DFT results

Compound, Space group, Case, Functional, Calculated smallest direct gap [eV]
orthorhombic CuGaAsCl, #24, 8 GPa, PBE, 0.719